Simulation summary

Formula, Space group, Case, Method, Remark, Result, expt.
Mo₂Ru, P3̄m1, -, DFT (PBEsol), -, electronic density of states near the Fermi level (within about 0.2 eV) 1.185 states/eV per atom; G_VRH 73.66 GPa; Hill-averaged Young's modulus 203.6 GPa; elastic tensor component C11 411.7 GPa; elastic tensor component C12 273.5 GPa; elastic tensor component C13 190.1 GPa, -
MoMnCu₆, P6̄m2, at the lattice parameters of MoMnCo₆, r2SCAN+rVV10, -, electronic density of states near the Fermi level (within about 0.2 eV) 0.566 states/eV per atom; spin polarisation near the Fermi level -25.98 %; max. atomic spin moment ms 3.920 μ_B, -
1T-vanadium ditelluride, P3̄m1, -, TM, -, electronic density of states near the Fermi level (within about 0.2 eV) 0.757 states/eV per atom; Fermi-surface average of vF 2.327 10⁵ m/s; spin polarisation near the Fermi level 52.96 %; max. atomic spin moment ms 1.197 μ_B, -
CuTa2W5, Pm, -, hybrid DFT (HSE06), -, electronic density of states near the Fermi level (within about 0.2 eV) 0.442 states/eV per atom, -
Fe2Au6Ag, C2/m, -, WC, -, electronic density of states near the Fermi level (within about 0.2 eV) 0.874 states/eV per atom; spin polarisation near the Fermi level -67.10 %; max. atomic spin moment ms 3.101 μ_B, -
In3BAs2Sb2, P3m1, -, hybrid DFT (HSE06), -, electronic density of states near the Fermi level (within about 0.2 eV) 0.066 states/eV per atom, -
Ag2AuGa4, C2/m, -, hybrid DFT (HSE06), -, electronic density of states near the Fermi level (within about 0.2 eV) 0.261 states/eV per atom, -
ZnInPO, Pmc2₁, "ε_[100] = -0.75%, uniaxial", WC, -, electronic density of states near the Fermi level (within about 0.2 eV) 0.087 states/eV per atom, -
Ag₂CoAl₃, P4/mmm, -, WC, -, electronic density of states near the Fermi level (within about 0.2 eV) 0.343 states/eV per atom; spin polarisation near the Fermi level -23.49 %; max. atomic spin moment ms 0.515 μ_B, -
TaMo₂W₃Al₂, C2, -, r2SCAN+rVV10, -, electronic density of states near the Fermi level (within about 0.2 eV) 0.296 states/eV per atom, -
Ce₂GaAl₄Si, Amm2, -, MS-B86bl, -, electronic density of states near the Fermi level (within about 0.2 eV) 1.294 states/eV per atom, -
Ge₂Zn₂STe₃, P4/mmm, -, DFT (PBEsol), -, electronic density of states near the Fermi level (within about 0.2 eV) 0.234 states/eV per atom, -
MnAu₂Sn, Fm3̄m, "ε_[111] = +0.75%, uniaxial", DFT (PBEsol), -, electronic density of states near the Fermi level (within about 0.2 eV) 0.314 states/eV per atom; Fermi-surface average of vF 7.848 10⁵ m/s; spin polarisation near the Fermi level -36.72 %; max. atomic spin moment ms 3.901 μ_B; magnetocrystalline anisotropy per atom (positive favours an easy axis over an easy plane) 0.021 meV atom⁻¹; magnetocrystalline anisotropy constant K (K > 0 for an easy axis) 0.183 MJ/m³, -
Ti₆CuP₂, P6̄2m, -, hybrid DFT (HSE06), -, electronic density of states near the Fermi level (within about 0.2 eV) 0.549 states/eV per atom; G_VRH 99.62 GPa; Hill-averaged Young's modulus 248.0 GPa; elastic tensor component C11 307.3 GPa; elastic tensor component C12 103.1 GPa; elastic tensor component C13 103.8 GPa, -
MnPtCo3Ni3, Amm2, +0.5% biaxial strain in the (010) plane, DFT (PBEsol), -, electronic density of states near the Fermi level (within about 0.2 eV) 1.206 states/eV per atom; spin polarisation near the Fermi level -32.27 %; max. atomic spin moment ms 2.926 μ_B; ΔE vs. the undeformed cell 0.208 meV atom⁻¹; avg. in-plane stress (+ = tension) 1.022 GPa, -
Zr₈OsRu, P1̄, "ε = +1.6% along [001], all other strain components zero", DFT (r2SCAN), -, electronic density of states near the Fermi level (within about 0.2 eV) 1.089 states/eV per atom; ΔE vs. the undeformed cell 3.656 meV atom⁻¹; uniaxial stress σ (positive in tension) 3.155 GPa, -
V₄AuAsO₂, P6̄m2, at the lattice parameters of Ti₄AuAsO₂, TASK, -, electronic density of states near the Fermi level (within about 0.2 eV) 1.089 states/eV per atom, -
SnSb₃, R3̄m, "ε_[112̄0] = +2%, uniaxial", DFT (PBEsol), -, electronic density of states near the Fermi level (within about 0.2 eV) 0.385 states/eV per atom; ΔE vs. the undeformed cell 1.870 meV atom⁻¹; uniaxial stress σ (positive in tension) 1.014 GPa, -
TiNbO4, I-4m2, +2.25% shear strain between [100] and [001], DFT (PBEsol), -, electronic density of states near the Fermi level (within about 0.2 eV) 0.628 states/eV per atom; spin polarisation near the Fermi level 52.29 %; max. atomic spin moment ms 0.392 μ_B; ΔE vs. the undeformed cell 0.561 meV atom⁻¹; τ 0.649 GPa, -
W₃N, P6₃22, P = 3 GPa, DFT (PBEsol), -, electronic density of states near the Fermi level (within about 0.2 eV) 0.524 states/eV per atom, -
iron disilicide, C2/m, -, DFT (PBEsol), -, electronic density of states near the Fermi level (within about 0.2 eV) 0.423 states/eV per atom; G_VRH 120.8 GPa; Hill-averaged Young's modulus 297.7 GPa; ΔE (vs. Cmce phase) 76.76 meV atom⁻¹; polycrystalline Poisson's ratio ν (Hill average) 0.232; polycrystalline longitudinal elastic wave velocity vl 8.169 km/s, FeSi2 (Cmce): Young's modulus = 205 GPa
Mg₂PdAl, P6₃/mmc, -, hybrid DFT (HSE06), -, electronic density of states near the Fermi level (within about 0.2 eV) 0.249 states/eV per atom; G_VRH 43.54 GPa; Hill-averaged Young's modulus 110.4 GPa; elastic tensor component C11 149.6 GPa; elastic tensor component C12 80.35 GPa; elastic tensor component C13 39.80 GPa, -
Zr₃Ti₃Sn₂Ge, P6̄2m, -, hybrid DFT (HSE06), -, electronic density of states near the Fermi level (within about 0.2 eV) 0.422 states/eV per atom, -
MgInN, P4/nmm, -, MVS, -, electronic density of states near the Fermi level (within about 0.2 eV) 0.505 states/eV per atom, -
TaCoNiAl5, Pmm2, -, optPBE-vdW, -, electronic density of states near the Fermi level (within about 0.2 eV) 0.486 states/eV per atom, -
Ag₄Co, Ibam, -, r2SCAN-L, -, electronic density of states near the Fermi level (within about 0.2 eV) 0.473 states/eV per atom; spin polarisation near the Fermi level -36.53 %; max. atomic spin moment ms 1.722 μ_B, -
ordered YGa₀.₅Al₀.₅, P4/mmm, -, MS1, -, electronic density of states near the Fermi level (within about 0.2 eV) 0.379 states/eV per atom; Fermi-surface average of vF 5.330 10⁵ m/s, -
InY₂Pd₃, P4/mmm, -, OFR2, "doubtful: the k-mesh, or the interpolation on it, may be too coarse", electronic density of states near the Fermi level (within about 0.2 eV) 0.524 states/eV per atom, -
TiRuAl5, P4/mmm, -1% biaxial strain in the (001) plane, rMS-RPBEl, -, electronic density of states near the Fermi level (within about 0.2 eV) 0.389 states/eV per atom; ΔE vs. the undeformed cell 2.183 meV atom⁻¹; avg. in-plane stress (+ = tension) -2.129 GPa, -
LaIrSn₂, Cmcm, at the lattice parameters of LaIrGa₂, r2SCAN+rVV10+SOC, -, electronic density of states near the Fermi level (within about 0.2 eV) 0.382 states/eV per atom, -
ordered Sn₀.₆Ge₀.₄, Imm2, "ε = -1.5% along [001], all other strain components zero", DFT (r2SCAN), -, electronic density of states near the Fermi level (within about 0.2 eV) 0.053 states/eV per atom; ΔE vs. the undeformed cell 1.911 meV atom⁻¹; uniaxial stress σ (positive in tension) -1.215 GPa, -
Al₅PtNi₂, I4/mmm, -, DFT (r2SCAN), -, electronic density of states near the Fermi level (within about 0.2 eV) 0.229 states/eV per atom, -